La<sub>3</sub>Fe<sub>2</sub>Sn<sub>4</sub> [C2/m]
functional: DFT (r2SCAN)
elastic modulus c<sub>11</sub>: 86.2 GPa
elastic modulus c<sub>12</sub>: 69.1 GPa
elastic modulus c<sub>13</sub>: 23.7 GPa
elastic modulus c<sub>22</sub>: 112 GPa
elastic modulus c<sub>23</sub>: 34.7 GPa
elastic modulus c<sub>33</sub>: 137 GPa